With hybrid DFT (HSE06), we obtain for Hg on Hf's site in monoclinic HfO2 (space group P21/c) (charge -1, spin 1/2, about C1 symmetry, nucleus: O with 3 Hf at 2.14 to 2.21 Å and 1 Hg at 2.21 Å, 4.36 Å from the atom with the most spin) an isotropic ¹⁷O hyperfine constant A_iso of -28.1 MHz, an axial component of the ¹⁷O hyperfine tensor, (A∥ − A_iso)/2 of -15.2 MHz, a ¹⁷O CQ of -3.09 MHz, a ηQ of 0.06, a Voronoi atomic spin population ρ of 0.089 electrons and a s-projected spin magnetization within the atom's PAW sphere of 0.004 electrons.